Q: What does r²SCAN+rVV10 give for m-Hf0.5Zr0.5O2 (P21/c) with 1.56% S on the anion sublattice (unstressed, disorder represented by a single Hf16Zr16O63S quasirandom cell)?
A: The mean static permittivity (at fixed strain) is 19.2, the lowest principal static permittivity (at fixed strain) is 15.8, the middle principal static permittivity (at fixed strain) is 20.0 and the highest principal static permittivity (at fixed strain) is 21.9.

Task: estimate the DFT (r2SCAN) result for Pb on Al's site in YAl3N4 (space group Cm) (an ordered alloy, on the 2a site with 4 N neighbours at a mean 1.96 Å).
Answer: unpaired electrons (charge +1) 0.0, unpaired electrons (charge 0) 1, unpaired electrons (charge -1) 0.0, unpaired electrons (charge -2) 1, local moment on the Pb atom (charge 0, in its PAW sphere) 0.11 μB and local moment on the Pb atom (charge -2, in its PAW sphere) 0.19 μB

Task: estimate the PBEsol on HSE06 geometries result for the Cl–Fe complex (Cl_{O}–Fe_{Ga}) in monoclinic gallium sesquioxide (charge +1, spin 5/2, on the O site with 3 Ga at a mean 1.91 Å and the Ga site with 6 O at a mean 2.00 Å, about C1 symmetry, nucleus: O with 3 Ga at 1.87 to 2.13 Å and 1 Fe at 1.94 Å, 1.94 Å from the atom with the most spin).
Answer: isotropic ¹⁷O hyperfine coupling a -10.6 MHz, axial ¹⁷O hyperfine coupling b (A∥ = a + 2b) -2.97 MHz, quadrupole coupling eQVzz/h of ¹⁷O -2.35 MHz and net spin on the atom (in its Voronoi cell) 0.163 electrons

Task: estimate the LAK on r²SCAN geometries result for a Zn atom (bonded to 4 O; 3.77 Å from the defect) at interstitial H (charge +1; as a hydroxyl; nearest metals Zn at 2.3 Å, Zn at 2.4 Å, Ga at 2.5 Å, Zn at 2.8 Å and Zn at 3.0 Å) in amorphous Ga-Zn oxide (Ga:Zn = 1:2) (remark: such values missed their lab check; a learned potential made the glass).
Answer: quadrupole coupling C_Q of ⁶⁷Zn 21.9 MHz